DFT results

Formula & Symmetry & System & Method & Remark & Result \\
\hline
VCo2Sn & Fm-3m & Mn substituting for V, 1 in 8 & DFT-PBE & - & N(E) within ~0.4 eV of E$_{F}$ 0.812 states/eV per atom; spin polarisation of the electronic states near the Fermi level 49.12 %; net magnetic moment of the simulation cell (spin only) 26 μB; largest atomic spin magnetic moment 3.467 μB \\
anti-Th3P4-type La$_{4}$Sb$_{3}$ & - & substitutional Pb impurity at the Sb site (Pb$_{\mathrm{Sb}}$), 16.7% Pb & DFT-PBE & doubtful & N(E) within ~0.4 eV of E$_{F}$ 0.831 states/eV per atom \\
anti-CdI2-type silver(I) oxide & - & substitutional Pb impurity at the Ag site (Pb$_{\mathrm{Ag}}$), 1 in 18 & r2SCAN+D3(BJ) & - & N(E) within ~0.4 eV of E$_{F}$ 0.443 states/eV per atom \\
InPd$_{2}$Sb & No. 123 & neutral antisite Pd on the In sublattice (Pd$_{\mathrm{In}}$), 32-atom cell & DFT-PBEsol & - & N(E) within ~0.4 eV of E$_{F}$ 0.411 states/eV per atom \\
Ga$_{2}$Pt$_{5}$Pd & No. 139 & - & vdW-DF-C09 & - & N(E) within ~0.4 eV of E$_{F}$ 0.664 states/eV per atom \\
Fe$_{7}$Nb$_{3}$Ta$_{3}$ & No. 160 & - & DFT-r2SCAN & - & N(E) within ~0.4 eV of E$_{F}$ 0.875 states/eV per atom; spin polarisation of the electronic states near the Fermi level 11.62 %; largest atomic spin magnetic moment 2.667 μB \\
Mo$_{2}$Hf$_{2}$CN & No. 65 & substitutional S impurity at the N site (S$_{\mathrm{N}}$), 1 in 4 & DFT-PBEsol & - & N(E) within ~0.4 eV of E$_{F}$ 0.621 states/eV per atom \\
Mo$_{3}$TaS$_{8}$ & No. 187 & substitutional Cl impurity at the S site (Cl$_{\mathrm{S}}$) (site 4 of 4), 1 in 24 & GFN1-xTB (tight binding) & - & N(E) within ~0.4 eV of E$_{F}$ 0.332 states/eV per atom \\
Pd$_{6}$Ge$_{2}$Si & No. 143 & - & DFT-PBEsol & - & N(E) within ~0.4 eV of E$_{F}$ 0.224 states/eV per atom \\
NbTa$_{2}$N$_{3}$ & No. 174 & substitutional Pb impurity at the Ta site (Pb$_{\mathrm{Ta}}$) (3-fold site), 1 in 12 & DFT-PBEsol & - & N(E) within ~0.4 eV of E$_{F}$ 0.159 states/eV per atom \\
ζ-Fe2N-type ditungsten carbide & - & neutral O interstitial defect (O$_{\mathrm{i}}$), 24-atom cell & DFT-PBEsol & - & N(E) within ~0.4 eV of E$_{F}$ 0.457 states/eV per atom \\
Mo$_{2}$WTa & No. 225 & - & LAK & - & N(E) within ~0.4 eV of E$_{F}$ 0.455 states/eV per atom \\
molybdenum phosphide & No. 194 & neutral missing Mo atom (v$_{\mathrm{Mo}}$) (site 1 of 2), 32-atom cell & DFT-PBEsol & - & N(E) within ~0.4 eV of E$_{F}$ 0.425 states/eV per atom \\
NbZrHf$_{2}$O$_{8}$ & No. 38 & - & DFT-PBE & doubtful & N(E) within ~0.4 eV of E$_{F}$ 0.303 states/eV per atom \\
hafnium ditelluride & No. 164 & neutral Li interstitial defect (Li$_{\mathrm{i}}$), under +1.2% of biaxial strain in the (0001) plane, 27-atom cell & DFT (LDA) & - & N(E) within ~0.4 eV of E$_{F}$ 0.304 states/eV per atom \\
GeSi$_{3}$C$_{3}$Sn & No. 156 & substitutional Pb impurity at the Ge site (Pb$_{\mathrm{Ge}}$), 1 in 4 & DFT-PBE & - & N(E) within ~0.4 eV of E$_{F}$ 0.183 states/eV per atom \\
Al$_{8}$Zn$_{2}$NiCu & No. 89 & - & DFT-PBEsol & - & N(E) within ~0.4 eV of E$_{F}$ 0.304 states/eV per atom; enthalpy of mixing ΔH$_{mix}$ from the I422 end members NiZnAl$_{4}$ and CuZnAl$_{4}$ -7.072 meV per atom \\
TaTiGe$_{2}$Si$_{2}$ & No. 22 & - & DFT-PBE & - & N(E) within ~0.4 eV of E$_{F}$ 0.298 states/eV per atom \\
Al$_{4}$Cu$_{2}$CoIr & No. 35 & substitutional Ni impurity at the Co site (Ni$_{\mathrm{Co}}$), 1 in 4 & RPBE & - & N(E) within ~0.4 eV of E$_{F}$ 0.175 states/eV per atom \\
hcp Ru & P63/mmc & - & DFT-r2SCAN & - & N(E) within ~0.4 eV of E$_{F}$ 0.761 states/eV per atom \\
ZrSeTe & No. 156 & neutral H interstitial defect (H$_{\mathrm{i}}$), 27-atom cell & PBE+D3(BJ) & - & N(E) within ~0.4 eV of E$_{F}$ 0.255 states/eV per atom \\
ordered MoTa$_{0.5}$Nb$_{0.5}$O$_{4}$ & No. 35 & - & DFT-PBE & - & N(E) within ~0.4 eV of E$_{F}$ 0.414 states/eV per atom; enthalpy of mixing ΔH$_{mix}$ from the P$\bar{4}$21m end members MoTaO$_{4}$ and MoNbO$_{4}$ -2.236 meV per atom \\
SnSi3Ge4 & R3m & - & DFT-r2SCAN & - & N(E) within ~0.4 eV of E$_{F}$ 0.054 states/eV per atom \\
Pb$_{3}$SnIn$_{4}$ & No. 121 & - & optB88-vdW & - & N(E) within ~0.4 eV of E$_{F}$ 0.553 states/eV per atom \\